Computed values

compound & space group & theory & calculated E_g [eV] \\
\hline
La₂Zn₆Ge₃ & #189 & DFT (LDA) & 0.00 \\